Task: estimate the r2SCAN+U result for Li₃UF₆ (space group C2/m, monoclinic).
Answer: bulk modulus 71 GPa

Q: What does r²SCAN give for Mg₂VN₂F (space group P6₃/mmc, hexagonal)?
A: The volume is 10 Å³/atom.

Task: estimate the strained cells' levels (r2SCAN, without spin-orbit coupling) result for Y₄C₃ (space group I-43d, cubic).
Answer: electrons' deformation potential 3.8 eV

Task: estimate the r2SCAN+rVV10 result for As₂TeSe₂ (space group C2/m, monoclinic).
Answer: volume 26 Å³/atom

Q: What does r²SCAN give for Na₂HfF₆ (space group P-62m, hexagonal)?
A: The energy of formation is -3.7 eV/atom.

Q: What does Boltzmann equation in r2SCAN+rVV10 give for InGaTe5 (space group I-4) (temperature: 300)?
A: The mean lattice thermal conductivity at 300 K by the Boltzmann equation in r2SCAN is 2.39 W/(m K), the lattice thermal conductivity in its worst direction at 300 K by the Boltzmann equation in r2SCAN is 2.10 W/(m K), the ratio of the best direction's lattice thermal conductivity to the worst's at 300 K by the Boltzmann equation in r2SCAN is 1.41, the mean width of the phonons, as a share of their frequency, at 300 K by the Boltzmann equation in r2SCAN is 1.41 % and the share of the lattice thermal conductivity that is tunnelling between modes at 300 K by the Boltzmann equation in r2SCAN is 1.77 %.

Task: estimate the HSE06 result for Ag₂PdO₃ (space group Cm, monoclinic).
Answer: calculated least direct gap 1.60 eV

Q: What does r²SCAN give for ZnHf2Zr3Ta2O16 (space group P-1)?
A: The volume is 11 Å³/atom.

Q: What does r²SCAN give for La4NiTe4 (space group P-43m)?
A: The redness a* less yellowness b* is -13.

Task: estimate the AMSET without the carriers' screening of phonons (r2SCAN's bands fitted to HSE06's, with spin-orbit coupling) result for AuAlGeTe₄ (space group I-4, tetragonal) (temperature: 600, bands: hse06, carriers: holes, doping: 19).
Answer: Seebeck coefficient with 10¹⁹ holes per cm³ at 600 K by AMSET 250 μV/K, peak power factor with holes at 600 K by AMSET 17.1 μW/(cm K²), peak power factor with holes at 600 K by AMSET along the best axis 18.0 μW/(cm K²), ratio of the best axis's peak power factor with holes at 600 K by AMSET to the worst axis's at that doping 1.1 and peak figure of merit with holes at 600 K for an assumed lattice 0.55

Q: What does r²SCAN give for LiBe6 (space group R-3)?
A: The energy of formation is 0.1 eV/atom.

Task: estimate the r²SCAN result for the (0001) face of NiW₂S₄F₂ (space group P-3m1, trigonal).
Answer: ionization energy 5.9 eV

Task: estimate the a learned potential, on a structure that the potential relaxed and DFT didn't result for Pt₂Cu₃ (space group P6₃/mmc, hexagonal).
Answer: volume by a learned potential, on a structure that it relaxed and DFT didn't 13.14 Å³ per atom, formation energy by a learned potential, on a structure that it relaxed and DFT didn't -0.130 eV per atom and energy above rivals by a learned potential, on a structure that it relaxed and DFT didn't 35 meV per atom

Task: estimate the an index that was given by hand result for BaZnOSe (space group R3m, rhombohedral) (gap: HSE06, wavelength: 193, period: 100, width: 30, height: 150) (remark: with an index that was given by hand).
Answer: wire-grid extinction ratio at 193 nm 57.8 dB, wire-grid transmittance at 193 nm 28 %, film's refractive index n at 193 nm 2.22 and film's extinction coefficient k at 193 nm 1.18

Q: What does r2SCANh give for 3C-SiC (space group F-43m)?
A: The static permittivity is 10.
As measured, it has a static permittivity of 10 (3C).

Task: estimate the r2SCAN+D4 result for CuGaAlF7 (space group Imma).
Answer: net moment 0.0 μB/atom